At the RPBE + transition-state theory with r2SCAN vibrations level, interstitial Ni in Ni2Si in Pnma (remark: the same calculation in r2SCAN missed its lab check on diffusion in compounds) shows a lg D of the migrating defect in the [010] direction (b axis), D in cm² s⁻¹, 300 °C of -4.4.
According to r2SCAN, an O atom (bonded to 1 In, 2 Ga and 1 Zn; 3.82 Å from the defect) at interstitial H (charge -1; as a hydroxyl; nearest metals Ga at 2.3 Å, Ga at 2.3 Å, Zn at 2.8 Å, Zn at 3.0 Å and In at 3.0 Å) in amorphous In-Ga-Zn oxide (In:Ga:Zn = 1:2:1) (remark: such values missed their lab check; a learned potential made the glass; metals trap two of the electrons, and in HSE06 such forms are almost never as stable as charge +1; includes a lasting rearrangement of the glass) has a C_Q(¹⁷O) of -3.67 MHz and an asymmetry parameter η of the electric field gradient tensor of 0.84.
At the ωB97M-V/SMD//B3LYP-D4 with 12 explicit outer waters level, [Bi(CH3N5)2(OH)2(H2O)2]⁺(aq) (octahedral, singlet, ligand bound by 2 ring N, protonated at ring N ×2; ligand, in any protonation state: 5-aminotetrazolate) shows a total IAO charge on the outer water molecules of 0.12 e.
At the HISS level, interstitial H next to interstitial O in monoclinic HfO2 in P21/c (net spin 1 μB at charge -2 and 0 μB at charge -3, in a metastable form at charge -2) (remark: one charge is never the lowest (negative U); the pair isn't bound at some charges; the host also self-traps holes; from an extrapolated curve; such barriers missed their lab check, and real ones can be far lower) shows a classical hole capture barrier at charge -3 from the configuration coordinate diagram of 0.71 eV.
At the HSE06 level, Na on the Al site in ordered Sc0.125Al0.875N in Cm (alloy with ordered site occupancy, 2a crystallographic site with 4 adjacent nitrogen atoms, 1.91 Å away on average) (remark: a charge may not be stable; the host's gap may be too narrow) shows an E(+/0) - E_VBM of 0.77 eV and an E_CBM - E(+/0) of 4.57 eV.
At the r2SCAN+rVV10 level, free-standing monolayer 1T-PtSe2 with one Pt vacancy and one adsorbed Cs atom (remark: not checked against measurements) shows a through-sheet diffusion barrier from above, starting at the landing site of 2.40 eV and a permeation barrier through the sheet from the lower side, relative to the adsorption site where the atom lands of 2.68 eV.
At the PBEsol ΔSCF on r2SCAN+rVV10 geometries level, a Cl atom (bonded to In, and to Ir of the surface; one of 2 alike) of intact adsorbed InCl3 on (2×2)-O_fcc/Ir(111) at θ_O = 0.25 (surface coverage 0.98 nm⁻²) (remark: not checked against measurements; partly dissociated, with a bond stretched by over 18%) shows a ΔBE(Cl 2p3/2) vs. Cl bonded to In in InCl3(g) (adsorbate-free surface work function Φ added) of -2.63 eV.
According to ωB97X-D3(BJ), the activated complex in the gas-phase protolytic reaction between Pt(CH3O)F5 and CH3OH that yields Pt(CH3O)2F4 and HF (step 2 of 2 on the triplet surface) has a Pt-F internuclear distance for the bond broken in going from reactants to products of 2.41 angstrom, a Mayer bond order of the reaction's scissile Pt–F bond of 0.21, a H-O internuclear distance for the bond broken in going from reactants to products of 3.33 angstrom, a Mayer bond order of the reaction's scissile H–O bond of 0.00, a Pt–O separation for the bond created by the reaction of 2.80 angstrom and a MBO(Pt–O) for the bond formed during the reaction of 0.11.
According to r2SCAN-D4/SMD//B3LYP-D4 with no outer waters, the aqueous conversion of [Bi(C2H4NO2)(OH)(H2O)3]⁺ (pentagonal pyramidal, singlet, ligand bound by 1 amine N and 1 carboxyl O) to [Bi(C2H4NO2)(OH)(H2O)]⁺ (seesaw, singlet, ligand bound by 1 amine N and 1 carboxyl O) (balanced by liquid water; ligand, in any protonation state: glycinate) (remark: not checked against measurements) has a standard Gibbs energy change (ΔG°, 25 °C) of 2.8 kJ mol⁻¹.
According to HISS, interstitial H near the interface of orthorhombic HfO2(100) on amorphous Al2O3 (3.6 Å into the amorphous Al2O3 from interface 1, bonded to 1 O at charge +1, bonded to 2 Al at charge -1) (remark: one site in one model; a metastable level in HSE06; includes a wider rearrangement of the stack; the same calculation in HSE06 missed its lab check) has a CTL (+1/0) relative to the o-HfO2 VBM of 6.33 eV.
At the RPBE//rev-vdW-DF2 level, the reaction Cu(dmap)2* → Cu(dmap)* + dmap* on Al-terminated θ-CuAl2(001) precovered with 2.7 CH3CH(CH2)CH3 per nm² (1.83 nm² cell, dmap: 1-dimethylamino-2-propoxide) (remark: the surface itself rearranges; the layer rearranges into a higher form than its reference, and a lower one may exist; the search may have missed a lower arrangement of the layer; the top lies below the separated reactants or products) shows an activation energy (Ea) relative to the adsorbed reactant state of -0.01 eV.
According to rev-vdW-DF2, the band of the antisymmetric deformation of CH3 bonded to Al and Ru (the lower in wavenumber of 2 such; one mode per cell) at the reacting site after the step AlMe3 → AlMe2* + Me* on Ru(0001), with a quarter layer of O in hcp hollows (2×2) (1.0 nm² cell) (remark: such values missed their lab check in r2SCAN+rVV10; the product may have lower forms) has a harmonic frequency of 1314 cm⁻¹.
According to rev-vdW-DF2//r2SCAN+rVV10, the etch step Cl(g) → Cl (on the site's own Si), with the surface's Ge-Si parted (the first reaction of Cl• near the Si-Si back bond of (*Ge)(*Si)SiCl2; once the site has reacted with 1 Cl2) on Si0.5Ge0.5(100)(2×1) with one Cl per dimer atom (1.22 nm^2 surface supercell) (remark: r2SCAN+rVV10 missed its lab check on barriers; another bond may react more easily; includes the strain of a crowded layer; one random arrangement of the alloy; semilocal DFT tends to lower or remove radicals' barriers; the etchant has already bound at the start; the saddle may be that of another motion; without the halogen atom's spin-orbit coupling) has an ETS − E_separated reactants of -1.16 eV.
At the r2SCAN with a full core hole level, an O atom (neighbours Ga at 1.91 Å (which has 4 O), Ga at 1.93 Å (5 O), Ga at 2.24 Å (5 O), Ga at 2.27 Å (5 O); 1.55 Å from the defect) at an O vacancy (charge +2; the missing O was bonded to 3 Ga; nearest metals Ga at 1.7 Å, Ga at 2.0 Å, Ga at 2.8 Å, Ga at 3.3 Å and Ga at 3.3 Å) in amorphous Ga2O3 (broadened by 1 eV, energy scale aligned to the experimental peak of ZnO) (remark: such values missed their lab check; a learned potential made the glass; includes a lasting rearrangement of the glass) shows an O K-edge XANES onset energy at σ = 0.25 Mb of 532.33 eV, a center of mass of the O K-edge XAS spectrum between 528 and 548 eV of 538.49 eV, a 1st peak energy in O K-XANES (of 3 peaks) of 533.5 eV, a hν at the 2nd of 3 O K-edge absorption maxima of 538.6 eV and a photon energy at the 3rd of 3 O K-edge absorption maxima of 540.3 eV.
At the r2SCAN+rVV10 level, a shorted metal-ferroelectric-metal structure of Pca2_1 HfO2(001) with Ti-terminated TiN(111) as top and bottom electrodes (8 cation planes thick, rock-salt TiN strained to fit the film, abrupt single-domain model, polarization counted from cubic fluorite, with 1/2 O added and 1/2 H added for each outermost cation at its top interface, polarized away from the top interface, planes counted from the interface that the polarization points away from) (remark: not checked against measurements) shows an out-of-plane polar off-centering of cations relative to anions in cation plane 1 of 0.28 angstrom, an out-of-plane polar off-centering of cations relative to anions in cation plane 2 of 0.28 angstrom, an out-of-plane polar off-centering of cations relative to anions in cation plane 3 of 0.29 angstrom, an out-of-plane polar off-centering of cations relative to anions in cation plane 4 of 0.29 angstrom, an out-of-plane polar off-centering of cations relative to anions in cation plane 5 of 0.29 angstrom and an out-of-plane polar off-centering of cations relative to anions in cation plane 6 of 0.29 angstrom.
According to transition-state theory on PBEsol, a single W adatom on Hf(0001) (remark: the same calculation in r2SCAN+rVV10 missed its lab check on barriers; the search for paths was incomplete; functionals disagree on its spin; the prefactor is assumed, and may be tenfold off) has an adatom-surface atom exchange rate per path at 25 °C of 0.026 s⁻¹, an adatom-surface atom exchange rate per path at 100 °C of 16 s⁻¹, an adatom-surface atom exchange rate per path at 250 °C of 24000 s⁻¹ and an adatom-surface atom exchange rate per path at 400 °C of 1.4e+06 s⁻¹.
At the HSE06 ΔSCF on r2SCAN+rVV10 geometries level, a surface Ga atom (bonded to 3 As, and to N of the adsorbate; 0.2 Å below the adsorbate-free surface's top heavy atom) beside intact adsorbed SiMe2(NMe2)2 on bare GaAs(110) surface (surface coverage 0.74 nm⁻²) (remark: its lab check passed, but had no case like this; its calibration, in a metal, may not carry over) shows a Ga 2p3/2 core ionization energy (relative to the vacuum level of the surface with no adsorbate, calibrated using one experimental peak) of 1121.96 eV.
According to optB88-vdW//rev-vdW-DF2, Hf(CH3O)(CH3)* decomposition to Hf(CH3O)* and CH3* over the Si-terminated (210) facet of HfSi (lattice parameters ordered b < c < a) (remark: the same calculation in rev-vdW-DF2 missed its lab check) has an activation energy (Ea) relative to the adsorbed reactant state of 1.46 eV.
At the HSE06 ΔSCF on r2SCAN+rVV10 geometries level, a Cl atom (bonded to Mo, and to Ti of the surface) of intact adsorbed MoO2Cl2 on hydroxylated anatase TiO2(001), with 4.7 terminal OH per nm² (coverage 0.78 per nm²) (remark: its lab check passed, but had no case like this; the real surface's full reconstruction is left out) shows a Cl 2p3/2 core ionization energy (relative to the vacuum level of the surface with no adsorbate, calibrated using one experimental peak) of 204.78 eV.
According to BEEF-vdW + harmonic transition-state theory on rescaled rev-vdW-DF2 geometries and vibrations, out-diffusion of fluorine at the (0001) face of titanium (1.9 fluorine atoms per square nanometer, reaching the best surface site from the best buried site no deeper than 2.15 Å) (remark: not checked against measurements; magnetic, but relaxed without spin) has a base-10 logarithm of the rate constant in s⁻¹ at 200 °C of 11.5, a base-10 logarithm of the rate constant in s⁻¹ at 300 °C of 11.8 and a base-10 logarithm of the rate constant in s⁻¹ at 400 °C of 12.0.
According to transition-state theory on rev-vdW-DF2//r2SCAN+rVV10, the reaction AlCl2* → AlCl* + Cl* (decomposition of an adsorbed fragment; the group's Cl moves to a surface Ge atom that is bonded to its site, and its Al atom bonds to a surface Ge atom that is two bonds from its site) at neighbouring atoms of two dimers in one row (Ge-AlCl2 and Ge-Cl) on otherwise clean germanium (001)-(2×1) surface (periodic surface cell, 2.56 nm²) (remark: r2SCAN+rVV10 missed its lab check on barriers; a higher saddle may lie on the way; a state with two lone dangling bonds may have a lower, spin-polarized form; the surface rearranged as it relaxed) has a lg(k/s⁻¹) at 300 °C of 0.3, a lg(k/s⁻¹) at 400 °C of 2.1 and a lg(k/s⁻¹) at 500 °C of 3.5.
At the HSE06-D3(BJ)//r2SCAN+rVV10 with a ωB97M-V cluster correction level, the etch step (*Si)(*SiH)2Si• + CCl4(g) → (*Si)(*SiH)2SiCl + CCl3(g) (the dangling bond taking Cl from CCl4) on slab of Si(110) whose top-layer atoms are each capped with one H (supercell cross-section 1.25 nm²) (remark: r2SCAN+rVV10 missed its lab check on barriers; no saddle was found; semilocal DFT tends to lower or remove radicals' barriers; the barrier from the intact adsorbed state is unknown) shows a largest forward energy span between any two states of the reaction profile, including desorption of 0.33 eV.
At the LAK on r2SCAN geometries level, a Ga atom (bonded to 6 O; to 5 O without the defect; 3.98 Å from the defect) at an O vacancy with one H 2.2 Å away (charge -1; as H on metal; the missing O was bonded to 4 In; the metals nearest to the vacant site are In at 1.8 Å, In at 2.0 Å, In at 2.4 Å, In at 2.6 Å and In at 3.7 Å) in a-In–Ga–Zn–O with cation ratio In:Ga:Zn = 3:1:1 (remark: such values missed their lab check; a learned potential made the glass; it may ionize in a larger cell; metals trap two of the electrons, and in HSE06 such forms are almost never as stable as charge +1) shows a gallium-71 quadrupolar coupling C_Q of -12.2 MHz.
According to HSE06 at r2SCAN's lattice, Be on Ga's site next to Sc on Ga's site in wurtzite GaN in P63mc (charge 0, Cs symmetry, local vibrational mode: the highest of 5) has a harmonic vibrational frequency of 817 cm⁻¹.